Experiment gives Cu2ZnGeS4 (Pmn21) a band gap of 2.25 eV (wurtz-stannite, direct). We ran DFT (r2SCAN) on orthorhombic copper zinc germanium sulfide and found that its calculated band gap Eg is 0.88 eV.